Compound & Symmetry & Case & Functional & Lattice constant a [Å] & Lattice constant c [Å] & Density [g/cm³] & Mean distance to the nearest neighbour [Å] & Shortest distance from Te to its first shell of neighbours [Å] & Longest distance from Te to its first shell of neighbours [Å] \\
\hline
CdHgSTe & P3m1 & -1.2% uniaxial strain along [0001] & PBEsol & 4.372 & 7.082 & 6.696 & 2.611 & 2.758 & 2.808 \\